Simulation summary

LiSe (P63/mmc, hexagonal) | GGA-PBEsol | K_0: 35 GPa
IrBa2O4 (P2/m, monoclinic) | GGA-PBEsol | K_0: 80 GPa